Calculations on the band of the wag of SiH2 bonded to I and O (mixed with the bend of OH bonded to Si; one mode per cell) at the reacting site before the step O-SiH2I* + H2O → O-SiH2(OH)* + HI (earlier: SiH2I2 binds at O-H and loses I as HI) on α-cristobalite SiO2(101) with 4.9 single silanols per nm² (1.6 nm² cell) with rev-vdW-DF2 (remark: not checked against measurements) yield an IIR per cell (E ⊥ surface) of 63 km/mol.
With optB88-vdW//rev-vdW-DF2, we obtain for the reaction Al(CH3)3* → Al(CH3)2* + CH3* on Al-terminated γ-TiAl(110) precovered with 17.5 F per nm² (surface cell area 1.37 nm²) (remark: the same calculation in rev-vdW-DF2 missed its lab check on clean surfaces' barriers; the layer has a lower arrangement that the search missed; the barrier may be too high, as the path starts above the reactants' lowest state; the surface itself rearranges; the search may have missed a lower arrangement of the layer; may include a further rebuilding of the surface; it binds differently on the clean surface) a coverage-induced shift of the transition-state energy from its clean-surface value, both relative to the gas phase of 0.55 eV.
Calculations on the second intermediate in the aqueous cleavage of the Si-O bond of Si(OSiH3)F2-OSiH3 (a cluster model of SiO2) by F⁻ (4 further explicit waters, etchant at 1 mol/L, associative path; at this point: adduct) with B3LYP-D4/C-PCM yield an interatomic distance r(Si-O) for the bond to the departing group of 1.760 Å.
With PBEsol, we obtain for a single W adatom on Pd(100) (remark: the same calculation in r2SCAN+rVV10 missed its lab check on barriers; the adatom is metastable, as it's lower once it enters or rearranges the surface) a hopping barrier along the easiest diffusion direction of 2.452 eV and an activation energy for adatom exchange with a surface atom of 0.065 eV.